{"compound": "In2 S1 Se1", "system": "nanosheet", "method": "DFT (PBE)", "formation energy per atom [eV per atom]": -0.5}
{"compound": "Se4 Sn1 W1", "space_group": "P2/m", "method": "SCAN", "electronic DOS in a window of about ±0.2 eV centered on the Fermi energy [states/eV per atom]": 0.328}